Simulation summary

compound & space group & theory & result \\
\hline
Sc3CSe2 & C2/m & r²SCAN & R(450 nm) 34 %; R(550 nm) 35 %; R(633 nm) 27 %; R(650 nm) 26 % \\
CaTaF7 & No. 11 & r²SCAN & density of states effective mass for electrons 16 m₀; effective density of states for electrons at T = 300 K 1.6e+21 cm⁻³; ΔE to next CB 0.00 eV; effective hole mass 5.0 m₀; DOS effective mass m*_DOS (holes) 5.8 m₀; hole effective density of states (Nv) at 300 K 3.5e+20 cm⁻³ \\
Mg3Ni & No. 62 & r²SCAN & interband ε_2 at 0.5 eV 105; interband ε_2 at 0.75 eV 67; interband ε_2 at 1 eV 44; interband ε_2 at 1.25 eV 32; interband ε_2 at 1.5 eV 26; interband ε_2 at 2 eV 21 \\
Ni3CuGa2 & No. 164 & r²SCAN & absorption cross section per particle volume (C_abs/V) for a small sphere immersed in water, 400 to 700 nm 26 μm²/μm³; absorption cross section per particle volume (C_abs/V) for a small sphere immersed in water, 700 to 1350 nm 6.9 μm²/μm³ \\
RaPm2PdO5 & No. 127 & r²SCAN & electron effective mass 3.40 m₀ \\
Bi3Sb2Te2 & No. 12 & r²SCAN+rVV10 & lightness (L*) 81; a* value 1; CIE b* 0.00; metric chroma C*_ab 1 \\
Y3HfCo8 & No. 160 & r²SCAN & d_NN(Co–Co) 2.44 Å; NN Hf–Co separation 2.84 Å; NN Y–Co separation 2.85 Å \\
Mn2CoInN & P4/mmm & r²SCAN & largest sphere-integrated spin magnetic moment 3.04 Bohr magnetons \\